DFT results

HNMe2 adsorbed on fluorinated monoclinic HfO2(001), with 7.6 bridging F per nm², coverage 0.95 per nm², intact / r²SCAN+rVV10 (remark: one of several forms of this termination; the surface is metastable, as it has a lower form) / net Bader charge of the adsorbate: 0.12 e / vacuum level shift upon adsorption: -0.87 eV
SiClF2/RuSi(110) (CsCl-type, Ru/Si-terminated) / rev-vdW-DF2 / net Bader charge of the adsorbate: -0.10 e / adsorption-induced work function shift Δφ for a surface area of 0.97 nm² per adsorbate: 0.50 eV / wavenumber of the stiffest harmonic adsorbate mode: 861 cm^-1
SiSiSi adsorbed on the Ru (0001) facet / rev-vdW-DF2 (remark: an adsorbate's atoms are at most weakly bonded to each other; some starts fell apart, so it may be short-lived) / net Bader charge of the adsorbate: 1.08 e / adsorption-induced work function shift Δφ for a surface area of 1.02 nm² per adsorbate: -0.10 eV / wavenumber of the stiffest harmonic adsorbate mode: 303 cm^-1
ZnEt2 adsorbed on bare β-Ga2O3(010), coverage 0.73 per nm², intact / r²SCAN+rVV10 (remark: the surface is metastable, as it has a lower form; at best metastable, as a reacted form is lower in r2SCAN+rVV10) / net Bader charge of the adsorbate: 0.36 e / vacuum level shift upon adsorption: -0.95 eV
SnCl4 adsorbed on H-terminated Si(100)-(2×1) with one H per dimer atom, coverage 0.85 per nm², intact / r²SCAN+rVV10 (remark: at best metastable, as a reacted form is lower in r2SCAN+rVV10) / net Bader charge of the adsorbate: -0.03 e / vacuum level shift upon adsorption: 0.09 eV
Co(CH3N(CH3)CH2CHN(CH3)CH3) surface species on the (0001) facet of Co / rev-vdW-DF2 / net Bader charge of the adsorbate: -0.03 e / adsorption-induced work function shift Δφ for a surface area of 0.85 nm² per adsorbate: -2.32 eV / wavenumber of the stiffest harmonic adsorbate mode: 3034 cm^-1
N(CH3)2 on Si-terminated tetragonal MoSi2(112) at an initial Si adatom coverage of 15.7 × 10¹⁴ cm⁻², 1.65 nm² cell / rev-vdW-DF2 (remark: the surface itself rearranges; the layer rearranges into a lower form than its reference; the search may have missed a lower arrangement of the layer; the layer is metastable) / net Bader charge of the adsorbate: -0.74 e / adsorption-induced work function shift Δφ: -0.16 eV / wavenumber of the stiffest harmonic adsorbate mode: 2996 cm^-1
COS adsorbed on bare α-Al2O3(0001), coverage 0.73 per nm², intact / r²SCAN+rVV10 / net Bader charge of the adsorbate: -0.31 e / vacuum level shift upon adsorption: 0.23 eV
atomic F adsorbed on bare α-quartz SiO2(0001), closed by siloxane bridges, coverage 0.70 per nm² / r²SCAN+rVV10 (remark: a bond of the surface opens) / net Bader charge of the adsorbate: -0.86 e / vacuum level shift upon adsorption: 0.05 eV / adsorbate spin magnetic moment from Hirshfeld partitioning (absolute value): 0.00 Bohr magnetons
C2H4/β-Si3N4(0001) adsorption system with site densities of 6.0 per nm² for NH2 and 6.0 per nm² for NH, coverage 0.67 per nm², intact / r²SCAN+rVV10 / net Bader charge of the adsorbate: -0.01 e / vacuum level shift upon adsorption: 0.02 eV
atomic H adsorbed on Rh(211) precovered with 15.0 H per nm², 1.07 nm² cell / rev-vdW-DF2 / net Bader charge of the adsorbate: -0.11 e / adsorption-induced work function shift Δφ: -0.02 eV / wavenumber of the stiffest harmonic adsorbate mode: 1143 cm^-1
Ta(cyclo[CCHCHCHCH]) adsorbed on Al-terminated Al3Ta(110) / rev-vdW-DF2 / net Bader charge of the adsorbate: -0.85 e / adsorption-induced work function shift Δφ for a surface area of 1.4 nm² per adsorbate: -0.05 eV / wavenumber of the stiffest harmonic adsorbate mode: 3143 cm^-1
NH2 adsorbed on Mo(110) precovered with 5.3 Cl per nm², 1.12 nm² cell / rev-vdW-DF2 / net Bader charge of the adsorbate: -0.45 e / adsorption-induced work function shift Δφ: -0.22 eV / wavenumber of the stiffest harmonic adsorbate mode: 3405 cm^-1
CHCHC on Si-terminated HfSi(210) (b < c < a setting) / rev-vdW-DF2 / net Bader charge of the adsorbate: -2.34 e / adsorption-induced work function shift Δφ for a surface area of 1.07 nm² per adsorbate: -0.14 eV / wavenumber of the stiffest harmonic adsorbate mode: 2987 cm^-1
Hf(HI)(NH) adsorbed on Hf/N-terminated HfN(100) / rev-vdW-DF2 (remark: the program warned about an electronic state; some starts fell apart, so it may be short-lived) / net Bader charge of the adsorbate: -0.53 e / adsorption-induced work function shift Δφ for a surface area of 1.03 nm² per adsorbate: 0.90 eV / wavenumber of the stiffest harmonic adsorbate mode: 3437 cm^-1
H2O2 precursor or reactant on a fluorinated monoclinic ZrO2(-111) surface with 18.0 fluorine atoms per nm², coverage 0.75 per nm², intact / r²SCAN+rVV10 (remark: the surface is metastable, as it has a lower form; a bond of the surface opens) / net Bader charge of the adsorbate: 0.07 e / vacuum level shift upon adsorption: -0.36 eV